DFT results

Compound, Space group, System, Theory, Remark, Result
hawleyite (CdS), -, "copper interstitial, atoms exchanged with reservoirs of the pure elements", HSE06, a lower state may be missing; not checked against measurements, "energy of defect formation with the Fermi level at the gap centre 0.31 eV; ground-state defect charge for EF − EV = Eg/2 1 e; E_f(q = +1, EF = E_VBM) -0.75 eV"
gaseous Hf(NH2)2(NMe2)2, -, name: diamidobis(dimethylamido)hafnium, PBE0-D3(BJ)//ωB97X-D3(BJ), not checked against measurements, VIE 7.47 eV; adiabatic ionization energy (AIE) 6.85 eV
the reaction MoO2Br* → MoO2* + Br* on Mo/N-terminated β-Mo2N(001), -, -, optB88-vdW//rev-vdW-DF2, this method puts whole depositions too far uphill, reaction energy for separately adsorbed reactants and products -0.55 eV
the gas-phase dissociative ionization e⁻ + Si(CF3) → Si + CF3⁺ + 2 e⁻, -, -, r2SCAN-D4//ωB97X-D3(BJ), not checked against measurements, 0 K thermochemical threshold energy 11.78 eV
O vacancy in amorphous In–Zn–O with a cation ratio In:Zn of 2:1, -, "realization no. 5 of the 168-atom cell, electron chemical potential at the CBM, atomic reference ½O2", HSE06 (relaxed in HSE06), a learned potential made the glass; not checked against measurements; corrected for the glass's own relaxation, "E_f + Em (lowest formation energy, long-range migration barrier), q = +2 2.32 eV"
"molybdenum (100) surface, bare before adsorption, with 7.6 × 10¹⁴ N atoms/cm² adsorbed", -, "reaction N(g) → N(surface), periodic surface cell, 0.79 nm² in area", r2SCAN+rVV10, this method missed its lab check; r2SCAN+rVV10's magnetism here may be an artefact, mean ΔE_rxn from zero up to this coverage -7.01 eV
TaN, "P-6m2, No. 187", "interstitial fluorine diffusion, ∥ [001] (fastest axis), P_HF = P_H2 = 1 bar, dilute behavior assumed, formation of compound phases excluded", PBEsol + harmonic transition-state theory on rescaled r2SCAN geometries and vibrations, not checked against measurements; a lower path may have been missed, base-10 logarithm of the permeability in atoms per meter per second at 100 °C -80.8; base-10 logarithm of the permeability in atoms per meter per second at 400 °C -37.0; base-10 logarithm of the permeability in atoms per meter per second at 800 °C -16.6
surface decomposition of SiClOH* to SiOH* + Cl* on the Si termination of tetragonal-phase MoSi2(112), -, -, rev-vdW-DF2, not checked against measurements; the surface itself rearranges, reaction energy for separately adsorbed reactants and products -0.20 eV
bare (10-10) β-Si3N4, -, surface Si atom (bonded to 3 N; 0.1 Å below the surface's top heavy atom; one of 3 alike), r2SCAN+rVV10, -, min. Si-N bond distance 1.63 Å; maximum Si–N bond length 1.65 Å
Si(100)-(2×1) passivated with one Cl per dimer atom (two per dimer), -, "etch step (*Ge)SiCl3 + Cl(g) → *Ge• + SiCl4(g) (Cl• breaking the last Si-Ge back bond, from the Si side; once the site has reacted with 2 Cl2; Ge in place of three of the site's Si neighbours), periodic surface cell, 1.18 nm² in area", HSE06-D3(BJ)//r2SCAN+rVV10 with a ωB97M-V cluster correction, not checked against measurements; includes the strain of a crowded layer; other bonds change too, desorption energy of the product molecule 0.39 eV
bare TiN(100) surface, -, "reaction MoCl5 → MoCl4* + Cl* at a full inhibitor layer of butanethiol (bound by BuSH → C4H9S* + ½ H2; 5.6 per nm²), less one molecule per cell,, 1.78 nm² of surface per supercell", optB88-vdW//r2SCAN+rVV10, "not checked against measurements; other bonds change too; the inhibitors move aside, over an unknown barrier; the reference layer relaxed to a lower form", ΔEr for forming the adsorbed products from the non-interacting reactants -2.41 eV
aqueous cleavage of the Si-O bond of Si(OH)3-OCH3 (a cluster model of deposited SiO2) by HF, -, "3 additional explicit water molecules, 1 M etchant, associative mechanism", ωB97M-V/SMD//B3LYP-D4, this method missed its lab check, gas-phase electronic contribution to ΔG‡ at 25 °C -15.5 kJ/mol; contribution of implicit solvation to the free energy of activation at 25 °C 11.7 kJ/mol; zero-point energy contribution to the Gibbs free energy of activation at 25 °C 13.3 kJ/mol; thermal correction to ΔH‡ at 25 °C (ZPE not included) -3.5 kJ/mol; entropy term (-TΔS) of the free energy barrier at 25 °C 57.5 kJ/mol
"germanium-doped ZrO2 in the polar Pca2_1 phase, Ge on 6.25% of cation sites", -, "(001) film with εxx = εyy = -3% in the film plane, one Zr30Ge2O64 SQS supercell, homogeneous reversal, former spacer layers carrying the polarization afterwards and former polar layers acting as spacers", LDA, not checked against measurements, barrier height for polarization switching 18.8 meV per formula unit; total energy change on polarization reversal with the dopant configuration frozen 0.0 meV per formula unit; half the switched polarization along c 57.0 μC cm⁻²
the gas-phase dissociation PhCHO⁻ → C7H5O (SMILES O=[C]c1ccccc1) + H⁻, -, parent molecule: benzaldehyde, ωB97M-V//ωB97X-D3(BJ), not checked against measurements, dissociation energy at 0 K 3.44 eV
amorphous In-Ga oxide (In:Ga = 1:5), -, "Ga atom (bonded to 4 O; 3.71 Å from the defect) at interstitial H (charge -1; as a hydroxyl; nearest metals Ga at 2.4 Å, Ga at 2.4 Å, In at 2.5 Å, In at 2.6 Å and Ga at 3.0 Å)", HSE06 on r2SCAN geometries, "such values missed their lab check; a learned potential made the glass; metals trap two of the electrons, and in HSE06 such forms are almost never as stable as charge +1", NQCC C_Q for Ga-71 15.1 MHz
clean GaAs (110) facet, -, "reaction PH3(g) → PH2* + H* (dissociative adsorption; PH2 goes to the Ga atom and H to the As atom) at two bonded surface atoms (bare Ga and bare As), slab model with a 1.35 nm² lateral cell", transition-state theory on rev-vdW-DF2//r2SCAN+rVV10, r2SCAN+rVV10 missed its lab check on barriers, "base-10 logarithm of the per-site rate (s⁻¹, per free site) of barrier crossing from the gas at 1 Torr and 400 °C -2.8; base-10 logarithm of the per-site rate (s⁻¹, per free site) of barrier crossing from the gas at 1 Torr and 550 °C -1.8; base-10 logarithm of the per-site rate (s⁻¹, per free site) of barrier crossing from the gas at 1 Torr and 700 °C -1.1; log10 of the rate constant in s⁻¹ from the adsorbed state at 400 °C 3.0; log10 of the rate constant in s⁻¹ from the adsorbed state at 550 °C 4.7; log10 of the rate constant in s⁻¹ from the adsorbed state at 700 °C 5.9"